Computed values

| compound | space group | functional | remark | formation energy [eV per atom] | experimental value |
|---|---|---|---|---|---|
| Ba2La2AsP | Imma | r2SCAN+rVV10 | - | -1.05 | - |
| V6PtZn | Pm-3 | DFT (r2SCAN) | - | -0.27 | - |
| Ge4SnC3 | P3m1 | OFR2 | - | 0.62 | - |
| Ti2VBi | P4/mmm | hybrid DFT (HSE06) | - | -0.10 | - |
| K2SrCdNiS4 | Cm | BEEF-vdW | doubtful: it includes the strain energy of another functional's geometry | -1.06 | - |
| Ca3STe2 | P-3m1 | DFT (PBEsol) | - | -1.81 | - |
| In4Al2AsSb5 | P3m1 | PET-MAD-S 1.6 (machine-learned potential) | - | -0.25 | - |
| MnRh2Ga | Fm-3m | optB86b-vdW | doubtful: it includes the strain energy of another functional's geometry | -0.49 | - |
| TaNbN2 | Pmm2 | r2SCAN+SOC | - | -1.30 | - |
| LiKSO4 | I-4 | r2SCAN+D3(BJ) | - | -2.06 | - |
| Ca3MgF8 | Immm | DFT (r2SCAN) | - | -4.06 | - |
| 4H-SnS2 | P63mc | PET-MAD-S 1.6+D3(BJ) (machine-learned potential) | - | -0.60 | SnS2 (P-3m1): formation enthalpy = -154 kJ/mol (298 K) |
| Zr3Ta2Al | Cmmm | DFT (PBEsol) | - | -0.04 | - |
| TaWSe2Te2 | P-6m2 | hybrid DFT (HSE06) | doubtful: it includes the strain energy of another functional's geometry | -0.44 | - |
| ScAl3AsS3 | Immm | optB86b-vdW | doubtful: it includes the strain energy of another functional's geometry | -0.88 | - |
| BaLaRu2Ge2 | P4mm | DFT (r2SCAN) | - | -0.62 | - |